DFT results

Task: estimate the PBE+D3(BJ) result for a two-dimensional (2D) nanosheet of ordered WS1.2Se0.8 (Cm, No. 8) (2 layers).
Answer: cleavage energy 0.57 J/m²